KBiS2 (potassium bismuth disulfide) [P-3m1, No. 164], (10-10)-oriented surface, 7.0 Å thick layer | DFT (PBEsol) | ionization potential 5.24 eV
Bi2AcLi2K [P-3m1, No. 164], (11-20)-oriented surface, 7.3 Å thick layer | HSE06 hybrid DFT | ionization potential 3.74 eV
InB4Sb5 [Imm2, No. 44], (100)-oriented surface, 3.7 Å thick layer | HSE06 hybrid DFT (remark: doubtful: this k-mesh is coarse for a metal) | ionization potential 5.34 eV
MoZnF6 [R-3, No. 148], (11-20)-oriented surface, 7.8 Å thick layer | HSE12s (remark: doubtful: the result may owe much to the strain of another method's geometry) | ionization potential 7.57 eV
InGa4AsSb4 [Imm2], (100) surface, 4.3 Å film | BEEF-vdW | ionization potential 5.08 eV
AlGaIn2Te4 [C2, No. 5], (100)-oriented surface, 17.6 Å thick layer | vdW-DF2 | ionization potential 5.31 eV
Mo4Se7S [R3m, No. 160], two-dimensional (2D) nanosheet, 2-layer slab | mBEEF (remark: doubtful) | ionization potential 5.50 eV
Ge3Si2C [P3m1], (11-20) surface, 9.3 Å film | BEEF-vdW | ionization potential 4.75 eV